With mTASK, we obtain for rhombohedral BaZnAsI (R-3m) a hole effective mass (harmonic mean over directions) of 0.405 m₀. With DFT (PBEsol), we obtain for tetragonal ScSbO4 (I41/a) a hole effective mass (harmonic mean over directions) of 2.383 m₀. With TASK, we obtain for tetragonal Ga2AlP2As (I-4m2) a hole effective mass (harmonic mean over directions) of 0.274 m₀. With DFT (r2SCAN), we obtain for monoclinic K2SnSeTe (P21/m) a hole effective mass (harmonic mean over directions) of 0.454 m₀. Calculations on monoclinic CdHgZnS3 (Cm) with DFT (r2SCAN) yield a hole effective mass (harmonic mean over directions) of 0.305 m₀. With DFT (LDA), we obtain for monoclinic YInBr6 (C2) (remark: doubtful) a hole effective mass (harmonic mean over directions) of 1.312 m₀. Calculations on tetragonal Li2Be2PBi (P4mm) with DFT (r2SCAN) yield a hole effective mass (harmonic mean over directions) of 0.242 m₀. With rVV10, we obtain for tetragonal MgSnGe2O4 (I4mm) (remark: doubtful) a hole effective mass (harmonic mean over directions) of 1.918 m₀.